| crystal | space group | case | functional | remark | defect formation enthalpy ΔHf [eV] |
|---|---|---|---|---|---|
| Sr6Mg2N | Fm-3m, #225 | neutral vacant strontium site, 36-atom cell, from the pure elements | OFR2 | doubtful: it includes the strain energy of another functional's geometry | 1.11 |
| Hf2PdNi3Al2 | P-4m2, #115 | neutral palladium antisite on the nickel site (site 1 of 3), 32-atom cell, from the pure elements | HSE06 | doubtful: it includes the strain energy of another functional's geometry | -0.40 |
| TlSe-type KInS2 | I4/mcm, #140 | neutral vacant potassium site, 32-atom cell, from the pure elements | r2SCAN+rVV10 | - | 3.94 |
| Sn4GeSi7 | Cm, #8 | neutral vacant silicon site (site 2 of 7), 36-atom cell, from the pure elements | PET-OMat-S (machine-learned potential) | doubtful: a label or description may not fit the structure that was computed | 0.93 |
| Fe2CoNi | Cm, #8 | neutral vacant iron site (next to 9 Fe and 3 Ni), 36-atom cell, from the pure elements | PET-OMat-S (machine-learned potential) | - | 1.51 |
| Ta3Si2 | P4/mbm | neutral H interstitial, 30-atom cell, Si-rich | PBEsol | - | 0.07 |
| In7GaSe6S2 | P1, #1 | neutral vacant selenium site (site 3 of 6), 32-atom cell, from the pure elements | LDA | doubtful: it includes the strain energy of another functional's geometry | 2.34 |
| PtAu3 | Pmm2 | neutral Au vacancy (site 1 of 3), 32-atom cell, Pt-rich | HSE06 | doubtful: it includes the strain energy of another functional's geometry | 0.55 |
| InAlAsSb | Cm | neutral In vacancy (next to 4 As), 32-atom cell, from the pure elements | PET-OMat-S (machine-learned potential) | - | 3.02 |
| RbAg3Se2 | C2/m, #12 | neutral silver antisite on the selenium site (site 1 of 2), 36-atom cell, from the pure elements | LDA | doubtful: it includes the strain energy of another functional's geometry | 2.02 |
| SnPt3S2Se6 | - | neutral vacant selenium site (site 2 of 6) in a sheet, 36-atom cell, from the pure elements | HSE06 | - | 2.18 |
| ZrCu4Zn | F-43m, #216 | neutral vacant copper site, 24-atom cell, from the pure elements | PBEsol | - | 1.30 |
| SnGe7 | Imm2, #44 | neutral vacant germanium site (site 5 of 7), 32-atom cell, Ge-rich | r2SCAN | - | 2.02 |
| Ga4PAs3 | Pm, #6 | neutral interstitial arsenic, 32-atom cell, from the pure elements | PET-OMAD-S (machine-learned potential) | - | 3.26 |
| Ca4Pt3 | R-3m, #166 | neutral vacant platinum site (site 2 of 2), 28-atom cell, Pt-rich | r2SCAN | - | 2.23 |
| Mg8Bi | I4/mmm, #139 | neutral vacant bismuth site, 72-atom cell, Mg-rich | vdW-DF-C09 | doubtful: it includes the strain energy of another functional's geometry | 1.29 |
| YRh2Sn | P4/mmm, #123 | neutral rhodium antisite on the yttrium site, 32-atom cell, from the pure elements | r2SCAN | - | 2.75 |
| Cd8S7Se | R3m, #160 | neutral interstitial sulfur, 48-atom cell, from the pure elements | r2SCAN | - | 1.71 |
| In4P2AsSb | Cm, #8 | neutral phosphorus antisite on the antimony site (site 2 of 2), 32-atom cell, from the pure elements | r2SCAN | - | -0.34 |
| Rb2KAt3 | P-3m1, #164 | neutral vacant potassium site, 24-atom cell, from the pure elements | r2SCAN+D3(BJ) | doubtful: it includes the strain energy of another functional's geometry | 4.48 |
| VRu2Ga | Fm-3m | neutral Ga-on-V antisite, 32-atom cell, from the pure elements | PBEsol | - | 0.66 |
| NbFeCo4 | F-43m | neutral Nb vacancy, 24-atom cell, from the pure elements | r2SCAN | - | 2.88 |
| Sc4SbS2 | P21/m, #11 | neutral vacant scandium site (4-fold site), 28-atom cell, from the pure elements | PET-OMat-S (machine-learned potential) | - | 1.58 |
| LaAlGeO5 | C2/c, #15 | neutral vacant lanthanum site, 32-atom cell, from the pure elements | HSE06 | - | 13.39 |